Computed values

According to r2SCAN meta-GGA, the oxygen vacancy with an added nitrogen atom near the interface of orthorhombic Hf0.5Zr0.5O2(100) deposited on amorphous Al2O3 (in the amorphous Al2O3, 0.7 Å away from interface 1) (remark: one site in one model; a lower structure may be missing; not checked against measurements) has a passivation energy referenced to molecular N2, negative when exothermic, with EF at mid-gap of orthorhombic Hf0.5Zr0.5O2 of 1.50 eV and a passivation reaction energy (negative if exothermic) from NH3, releasing 3/2 H2 (Fermi level at mid-gap of orthorhombic Hf0.5Zr0.5O2) of 2.49 eV.
At the HSE06 hybrid DFT level, an O vacancy with added N near the interface of amorphous HfO2 on amorphous SiO2 (2.0 Å into the amorphous HfO2 from interface 1) (remark: one site in one model; the defect moves or rebonds away from this site; a lower structure may be missing; not checked against measurements) shows a DFT reaction energy of passivation against N2 molecules, EF at mid-gap in amorphous HfO2 (negative values exothermic) of -0.20 eV and an energy change on passivation from NH3, evolving 3/2 H2, with the Fermi level at midgap of amorphous HfO2 (exothermic < 0) of 0.92 eV.